Simulation summary

| Crystal | Case | Method | Remark | Result |
|---|---|---|---|---|
| hydroxylated α-cristobalite SiO2(101) with 4.9 single silanols per nm² | reaction O-Hf(NEtMe)3* + NH3 → O-Hf(NH2)(NEtMe)2* + HNEtMe (co-reactant's ligand exchange; following O-H* + Hf(NEtMe)4 → O-Hf(NEtMe)3* + HNEtMe; the grafted Hf is bonded to one O and one OH of the surface), surface cell area 1.63 nm² | r2SCAN+rVV10 | not checked against measurements | binding energy before reaction (negative if bound) -0.79 eV; overall reaction energy at the best site found, separated reactants to separated products -0.06 eV |
| (111)-oriented silicon in which every top surface atom carries one F atom | etch step (*Si)SiF3 + HCl(g) → *SiH + SiClF3(g) (HCl breaking the last Si-Si back bond; once the site has reacted with 2 F2), 1.15 nm² supercell | r2SCAN+rVV10 | not checked against measurements; an adsorbed atom starts beneath the surface | binding energy of the reactant to the surface (negative if bound) -0.12 eV; energy of the separated products relative to the separated reactants for the best site found -1.33 eV |
| HfO2(-111) (monoclinic, fluorinated surface, 18.3 F/nm²) | ligand transfer F* + TiCl4 → Cl* + TiFCl3, which hands Cl to a top Hf atom (originally bonded to 5 F and 3 O), surface unit cell of 1.31 nm² | ωB97M-V//r2SCAN+rVV10 | not checked against measurements; the starting site has a lower form; the surface is metastable, as it has a lower form | initial-state adsorption energy E_ads (negative values indicate binding) -0.81 eV; reaction energy before product desorption, relative to the separated reactants -0.49 eV |
| mixed OH- and H-terminated Ge(100)-(2×1), one of each on every dimer, OH all on one side of the dimer row | reaction O-H* + BCl3 → O-BCl2* + HCl (first ligand exchange), surface cell area 1.28 nm² | HSE06-D3(BJ)//r2SCAN+rVV10 | not checked against measurements | binding energy before reaction (negative if bound) -1.51 eV; net reaction energy including product desorption, from separated reactants to separated products -0.84 eV; reaction energy ΔE, separated reactants → adsorbed products (before desorption) -1.09 eV; energy required to desorb the gaseous product 0.25 eV |
| Si0.5Ge0.5(100)-(2×1), with one H on each dimer atom | etch step H2O2(g) → H2O (near the surface, with no covalent bond to it) + O (on its neighbour Ge and the site's own Si), with the surface's Ge-Si parted (the first reaction of H2O2 near the Si-Ge dimer bond of (*Ge)2(*GeH)SiH), at a site where one Si atom starts bonded to H at 1.49, Ge at 2.38, Ge at 2.39, Ge at 2.44 Å, 1.22 nm² cell | HSE06-D3(BJ)//r2SCAN+rVV10 | not checked against measurements; one random arrangement of the alloy | initial-state adsorption energy E_ads (negative values indicate binding) -0.22 eV; reaction energy referenced to the separated reactants -4.06 eV |
| (2×1) phase of Cl-covered Ge(001) | reaction GeH4(g) + Cl* → H* + GeH3Cl(g) (exchange with a surface group; the two bonds swap partners) at a surface Sn atom next to Ge, surface cell area 2.56 nm² | RPBE//r2SCAN+rVV10 | not checked against measurements | binding energy before reaction (negative if bound) 0.34 eV; net reaction energy including product desorption, from separated reactants to separated products 0.07 eV; reaction energy ΔE, separated reactants → adsorbed products (before desorption) 0.85 eV; energy required to desorb the gaseous product -0.78 eV |
| clean GaAs(001)-c(4×4)α | reaction Zn(CH3)2(g) → ZnCH3* + CH3* (dissociative adsorption; ZnCH3 goes to the Ga atom and CH3 to the As atom) at the two atoms of one dimer (bare Ga and bare As), the dimer is the middle one of its block, 1.28 nm² cell | rev-vdW-DF2//r2SCAN+rVV10 | not checked against measurements | binding energy before reaction (negative if bound) -0.33 eV; energy of reaction, from isolated reactants to product -0.88 eV |
| unmodified α-Al2O3(0001) surface | etch step *AlF + HF(g) → *AlF-F + H (on 1 O) (HF splitting its H-F bond; once the site has reacted with 1 HF), surface unit cell of 1.37 nm² | RPBE//r2SCAN+rVV10 | not checked against measurements | initial-state adsorption energy E_ads (negative values indicate binding) -0.38 eV; reaction energy referenced to the separated reactants 0.04 eV; energy change for the same dissociation on going from isolated reactants to the most stable product identified (whose bonding need not match the equation) -0.29 eV |
| β-Si3N4(0001) with F and NH coverages of 6.0 and 6.0 nm⁻², respectively | etch step (*N)SiF3 + CHF3(g) → *N(CHF2) + SiF4(g) (CHF3 breaking the last Si-N back bond; once the site has reacted with 2 HF), surface unit cell of 1.50 nm² | HSE06-D3(BJ)//r2SCAN+rVV10 | not checked against measurements | initial-state adsorption energy E_ads (negative values indicate binding) -0.29 eV; reaction energy ΔE = E(separated products) − E(separated reactants) -0.24 eV; lowest reaction energy found among the sites, separated reactants to separated products -0.48 eV; reaction energy before product desorption, relative to the separated reactants -0.54 eV |
| otherwise hydrogen-covered (000-1) face of 4H-SiC with bilayer steps | reaction Al(CH3)3(g) → Al(CH3)2* + CH3* (dissociative adsorption; Al(CH3)2 goes to the C atom and CH3 to the Si atom) at an atom of a step's edge and a top atom bonded to it (bare Si and bare C), surface cell area 2.62 nm² | rev-vdW-DF2//r2SCAN+rVV10 | not checked against measurements | binding energy before reaction (negative if bound) -1.54 eV; energy of reaction, from isolated reactants to product -3.08 eV |